First-principles data

LDA predicts that Ge2 Mg1 O6 Ru1 (C2/m) (on the lattice of MgRuPb2O6) has a magnetization M of 0.00 μB/atom.

LAK gives V3S4Se2 (P3m1) a magnetization M of 0.34 μB/atom.

LDA gives Bi2 Co1 O6 (P-31m) a magnetization M of 0.35 μB/atom.

AM05 predicts that Cr1 O2 Sb2 Se3 (I4/mmm) has a magnetization M of 0.35 μB/atom.

MS0 gives O1 Se2 V1 Y1 (C2/m) a magnetization M of 0.40 μB/atom.

r2SCAN+rVV10 gives S2 V1 (R-3m) (+1.6% biaxial strain in the (0001) plane) a magnetization M of 0.31 μB/atom.

PBEsol predicts that Ba2 In1 O6 Ru1 (Fm-3m) (+1.5% biaxial strain in the (111) plane) (remark: not the ground state) has a magnetization M of 0.30 μB/atom.

LDA predicts that B2 NiMn (+1.5% uniaxial strain along [111]) has a magnetization M of 2.15 μB/atom.